Calculated properties

Q: What does r2SCAN molecular dynamics give for one impact of a neutral 15 eV He atom on pristine W(100) (incidence ⊥ surface, two top-layer W atoms 1.87 and 1.94 Å off the incident axis, slab T = 0 K, depth from the top host atom (+ below, − above)) (remark: one trajectory, not a mean)?
A: The distance from the projectile to its nearest atom (at 0.5 fs) is 3.51 Å, the distance from the projectile to its nearest atom (at 2.9 fs) is 2.98 Å, the distance from the projectile to its nearest atom (at 5.4 fs) is 2.51 Å, the distance from the projectile to its nearest atom (at 7.9 fs) is 2.13 Å, the distance from the projectile to its nearest atom (at 10.6 fs) is 1.90 Å and the distance from the projectile to its nearest atom (at 13.6 fs) is 1.29 Å.